[r²SCAN] NiSbAs in Pca21: volume = 18.1 Å³ per atom